First-principles data

compound & system & functional & isotropic ¹³C hyperfine coupling a [MHz] & axial ¹³C hyperfine coupling b (A∥ = a + 2b) [MHz] & net spin on the atom (in its Voronoi cell) [electrons] \\
\hline
diamond (C) & nearest-neighbor $\mathrm{S_{C}}$–$\mathrm{C_{i}}$ pair, charge +1, spin 1/2, about C1 symmetry, nucleus: C with 4 C at 1.47 to 1.60 Å, 2.16 Å from the atom with the most spin & PBEsol on HSE06 geometries & 66.5 & 5.35 & 0.043 \\
4H-SiC & point defect $\mathrm{Rh_{Si}}$, 4H polytype, charge 0, spin 1/2, on the hexagonal site of Si, about Cs symmetry, nucleus: C with 4 Si at 1.88 to 1.89 Å, 4.77 Å from the atom with the most spin, mean of 2 alike & PBEsol on HSE06 geometries & 12.0 & 1.48 & 0.015 \\